| formula | case | method | remark | result |
|---|---|---|---|---|
| a-Al2O3 (7.2 OH/nm²) | reaction Mo(cht)(CO)3 → Mo(cht)(CO)2* + CO (Mo(cht)(CO)3 = tricarbonyl(cycloheptatriene)molybdenum), 1.11 nm² periodic slab, gas held at 10 Pa | transition-state theory on ωB97M-V//r2SCAN+rVV10 | r2SCAN+rVV10 missed its lab check on sticking probabilities; one patch of a glass that a learned potential made; the slab has a lower form | log10 of the site-normalised net rate (s⁻¹) at 150 °C, parallel reactions not considered -5.2; log10 of the site-normalised net rate (s⁻¹) at 250 °C, parallel reactions not considered -4.6; log10 of the site-normalised net rate (s⁻¹) at 350 °C, parallel reactions not considered -4.2; log10 of the site-normalised net rate (s⁻¹) at 450 °C, parallel reactions not considered -3.9 |
| fluorinated rutile SnO2(110) (4.7 terminal F/nm², 4.7 bridging F/nm²) after replacement of 4.7 O/nm² with 2 F each | removal of one surface atom as SnF4(g), 1.29 nm² surface cell | rev-vdW-DF2//r2SCAN+rVV10 | not checked against measurements; a rebuilt layer, which a real surface needn't reach; an upper bound; sensitive to the slab's thickness | lowest-energy removal cost among the sites examined, any ligands taken off the surface 1.10 eV |
| non-crystalline In–Ga–Zn oxide with [In]:[Ga]:[Zn] = 3:1:2 | Zn atom (bonded to 3 O; to 4 O without the defect; 1.93 Å from the defect) at an O vacancy (charge 0; the missing O was bonded to 1 In, 1 Ga and 2 Zn; nearest metals Ga at 1.7 Å, Zn at 1.8 Å, Zn at 1.9 Å, In at 2.6 Å and Ga at 3.3 Å) | LAK on r2SCAN geometries | such values missed their lab check; a learned potential made the glass | electric quadrupole interaction constant C_Q(⁶⁷Zn) -18.6 MHz |
| wurtzite GaN with Sc on 45.8% of the cation sites | stress-free, one quasi-random Ga26Sc22N48 cell, single domain | DFT (LDA) | not checked against measurements | elastic constant C11 274 GPa; elastic constant C12 152 GPa; elastic constant C13 135 GPa; elastic constant C33 174 GPa; elastic constant C44 76 GPa |